Computed values

According to LAK on r²SCAN geometries, an H atom (neighbours Zn at 1.64 Å (which has 3 O), In at 2.03 Å (4 O); nearest O at 2.68 and 2.77 Å) at an O vacancy holding one H (charge -1; as H on metal; the missing O was bonded to 2 In and 2 Zn; nearest metals In at 1.7 Å, In at 2.1 Å, Zn at 2.3 Å, Zn at 2.3 Å and In at 3.2 Å) in a-InGaZnO (In:Ga:Zn = 4:2:3) (remark: such values missed their lab check, which had only other elements; a learned potential made the glass; metals trap two of the electrons, and in HSE06 such forms are almost never as stable as charge +1) has a C_Q(²H) of 0.066 MHz and an EFG asymmetry parameter η of 0.14. According to HSE06 on r²SCAN geometries, an O atom (bonded to 2 Ga and 1 Zn; 2.77 Å from the defect) at an O vacancy holding one H (charge +1; as H on metal; the missing O was bonded to 3 Ga; nearest metals Ga at 1.8 Å, Ga at 1.9 Å, Ga at 2.5 Å, Zn at 3.4 Å and Zn at 3.6 Å) in non-crystalline Ga-Zn oxide of metal composition Ga:Zn = 1:2 (remark: such values missed their lab check; a learned potential made the glass; includes a lasting rearrangement of the glass) has a nuclear quadrupole coupling constant C_Q of ¹⁷O of 5.47 MHz. At the B3LYP-D4/C-PCM level, the 2nd TS of Y-O scission in Y2O3 wet etching (etchant H3PO4, water solvent, cluster model YF2(H2O)-OY(OH)2(H2O)) (3 further explicit waters, etchant at 1 mol/L, a path on which the metal first binds the new group; at this point: Y-O forms) shows an interatomic distance r(Y-O) for the bond to the departing group of 2.288 Å, a magnitude of the imaginary wavenumber of 94 cm⁻¹, an Y···O distance for the bond being formed of 3.003 Å and an angle between the forming bond and the leaving-group bond of 82 °. According to optB88-vdW//rev-vdW-DF2, the decomposition of adsorbed Ru(CO)4 to adsorbed Ru(CO)3 and CO over the ruthenium (0001) surface with 7.9 preadsorbed CO per square nanometer (1.02 nm² surface supercell) (remark: the same calculation in rev-vdW-DF2 missed its lab check on clean surfaces' barriers; a ligand is bound by another atom than usual; only an estimate, as no saddle converged) has an activation barrier relative to the adsorbed reactant of 0.27 eV. According to rev-vdW-DF2, SiH3Cl adsorbate on the Si-terminated (011) surface of PtSi (axis setting b < a < c) precovered with 6.3 Cl atoms per nm² (1.58 nm² surface supercell) has an adsorbate Si–H bond length of 1.49 Å and an adsorbate Si–Cl bond length of 2.08 Å. At the DD-RSH-CAM level, an interstitial Mn atom (Mn_i) in cristobalite-like GeSe2 in #122 (remark: a lower state may be missing; less sure for a partly filled d or f shell; this method missed its lab check) shows a (2+/0) charge transition level above the VBM of 1.70 eV, a (2+/0) charge transition level below the CBM of 1.15 eV, a (0/2-) charge transition level above the VBM of 2.35 eV and a (0/2-) charge transition level below the CBM of 0.50 eV. According to harmonic transition-state theory on RPBE//rev-vdW-DF2, the AlClI* → AlI* + Cl* step on the (001) face of Al/Cu-terminated η2-CuAl, indexed with b < c < a has a base-10 logarithm of the forward reaction rate constant in s⁻¹ at 200 °C of 8.1, a base-10 logarithm of the forward reaction rate constant in s⁻¹ at 300 °C of 8.9, a base-10 logarithm of the forward reaction rate constant in s⁻¹ at 400 °C of 9.5 and a base-10 logarithm of the per-site reverse rate constant in s⁻¹ at 300 °C and unit coverages of 7.2. At the r²SCAN on r²SCAN+rVV10 geometries level, a C atom (in C4H11HfO2; bonded to 3 H and C; one of 2 alike) of the adsorbed product of the step O-Hf(OEt)3* → O-HfH(OEt)2* + MeCH=O (earlier: Hf(OEt)4 monomer binds at O-H and loses OEt as EtOH) on α-cristobalite SiO2 (101) with silanol number α_OH = 4.9 nm⁻² (single silanols) (adsorbed at a surface density of 0.61 × 10¹⁴ per cm²) (remark: the product may have lower forms) shows an atoms-in-molecules (AIM) charge on C in the ground state of 0.00 e, a net Bader charge of the core-ionized carbon atom, core-hole charge included of -1.08 e and a ΔN_Bader of the adsorbate (core-hole state minus ground state, overestimates charge transfer) of 0.08.